Computed values

Formula & Space group & Case & Method & Remark & Theoretical bandgap [eV] \\
\hline
CaScB$_{4}$(11$\bar{2}$0) slab & P6/mmm & 7.9 Å thick layer & HSE06 & - & 0.0 \\
Ca$_{2}$PtP & - & (010) slab, around 9 Å in thickness, indices relative to the ordered structure's axes, outermost Ca exchanged for Sr & HISS & - & 0.0 \\
SiSn(001) slab & I2$_{1}$3 & H-capped slab of thickness 3.6 Å & HSEsol & - & 2.1 \\
SrMg$_{2}$InGe & I4mm & - & PBEsol & - & 0.0 \\
CaSn$_{2}$P$_{2}$ & R$\bar{3}$m & - & rev-vdW-DF2 & - & 0.0 \\
LuCuAs$_{2}$(100) slab & P4/nmm & 7.6 Å thick layer & PBEsol & - & 0.0 \\
MnNb$_{2}$Ge & Ama2 & - & HSE06 & - & 0.0 \\
Mn$_{2}$Fe$_{2}$Co(10$\bar{1}$1) slab & R$\bar{3}$m & 4.2 Å thick layer & PBEsol & doubtful & 0.0 \\
TlGeSbBr$_{6}$(11$\bar{2}$0) slab & P312 & 3.6 Å thick layer & r2SCAN & doubtful: the cells may differ in a second way, such as a distortion that only some of them made, so their differences needn't come from the stated change & 2.3 \\
Al2PAs & Pmn21 & (100) surface, 5.9 Å film & PBEsol+D3(BJ) & - & 1.2 \\
Ta$_{5}$Mo$_{4}$Pt(110) slab & P4/mmm & 4.6 Å thick layer & HSE06 & - & 0.0 \\
Sr$_{2}$AgCuO$_{4}$ & P4/mmm & - & PBEsol+DMFT & - & 0.0 \\
Zr$_{2}$TiN$_{2}$ & C2/m & - & HISS & - & 0.0 \\
CaYTeSe(11$\bar{2}$0) slab & R3m & 6.3 Å thick layer & LDA & - & 0.0 \\
VW$_{2}$Si$_{6}$(110) slab & I4/mmm & 4.5 Å thick layer & vdW-DF3-opt1 & - & 0.0 \\
K$_{2}$AlF$_{6}$(11$\bar{2}$0) slab & P$\bar{3}$m1 & 11.2 Å thick layer & HSE06 & doubtful: a missing or small moment may come from starting with too little spin, or none & 0.0 \\